Computed values

When SiF<sub>3</sub>CH<sub>3</sub> adspecies on the Si termination of NbSi<sub>2</sub>(10-12) is calculated with rev-vdW-DF2 (remark: this method missed its lab check), the adsorption energy, with more negative values meaning stronger binding is -0.31 eV and the formation energy relative to CH<sub>4</sub>(g), SiH<sub>4</sub>(g), HF(g) and H<sub>2</sub>(g) is -4.17 eV.